DFT results

PBE predicts that TiSiO4 (titanium orthosilicate) (No. 150) has a maximum phonon frequency at Γ (simulation cell) of 1153 1/cm.

r2SCAN+D3(BJ) predicts that molybdenum rhenium sulfide (MoReS4) (No. 9) has a volume of 17.7 Å³/atom.

MACE-MPA-0 (machine-learned potential) gives a (11-20) slab of CaEu intermetallic (No. 187) (slab thickness = 11.7 Å) a surface energy γ of 0.44 J m⁻².

r²SCAN predicts that B replacing Zn in trigonal Zn$_3$Hg$_3$Se$_3$Te$_2$S (P31m) (substituted fraction x = 1/9) (remark: doubtful) has a ΔE_sub of 3.33 eV.

PBEsol gives the (010) surface of Pt5NiSi3 (Amm2) (11.3 Å film) a computed Eg of 0.00 eV.

r²SCAN gives cadmium substituting for aluminum (CdAl) (site 2 of 4) in indium aluminum nitride (InAl2N3) (No. 156) (site fraction 1/12) a lattice parameter a of 3.280 Å, a cell length c of 15.92 Å, an avg. dopant–NN distance (4 neighbors) of 2.241 Å and a ΔV/V (per-atom volumes) of 2.533 %.

PET-MAD-S 1.6 (machine-learned potential) predicts that a (100) slab of indium gallium arsenide (InGa2As3) (No. 44) (slab thickness = 6.1 Å) has a surface energy γ of 0.67 J m⁻².

PBE gives a (001) slab of rocksalt zirconium carbide (slab thickness = 14.1 Å) a surface energy γ of 1.60 J m⁻². Experiment gives ZrC (Fm-3m) a mean surface energy of 0.9 J/m².

LDA gives a slab cut parallel to the (001) plane of MoPt intermetallic (~10 Å slab cut parallel to the {10-10} planes of the hexagonal parent structure) an electronic density of states near the Fermi level (within about 0.2 eV) of 0.938 states/eV per atom.

PBEsol gives the (0001) surface of corundum V2O3 (R-3c) (4.7 Å film) a surface energy γ of 1.89 J m⁻².

AM05 gives Fe4Co6MnPdNi4 (No. 69) (remark: doubtful: it includes the strain energy of another functional's geometry) a formation energy of 0.02 eV atom⁻¹.

PBE gives indium gallium aluminum nitride (InGaAlN3) (No. 156) a B0 of 155 GPa.